Simulation summary

Crystal & Symmetry & System & Method & Remark & Result \\
\hline
interstitial Ni atom in organosilicate glass (SiCOH) with a single methyl group per Si & - & charge: +1, configurational average over supercells & r2SCAN & the glass is a bond-switching model & Bader charge of Ni (at the start of migration) 0.75 e; net spin moment (at the start of migration) 1 μB; distance from Ni to its nearest atom (at the start of migration) 1.95 Å; strain energy of the glass (at the start of migration) 0.71 eV \\
hexagonal tantalum mononitride & P6̄2m & Ni(Ta) center, lowest-energy inequivalent site & r2SCAN & - & Bader charge of Ni 0.60 e; magnetic moment of Ni 1.04 μB; relaxation volume -0.7 Å³; shortest Ni-N distance 2.03 Å; shortest Ni-Ta distance 2.55 Å \\
interstitial Ni in amorphous TiSi₂O₆ & - & charge: 0, configurational average over supercells & r2SCAN & a learned potential made the glass; an electronic state is unsure & Bader charge of Ni (at the transition state of migration) 0.55 e; net spin moment (at the transition state of migration) 0.0 μB; distance from Ni to its nearest atom (at the transition state of migration) 1.87 Å; strain energy of the glass (at the transition state of migration) 0.78 eV \\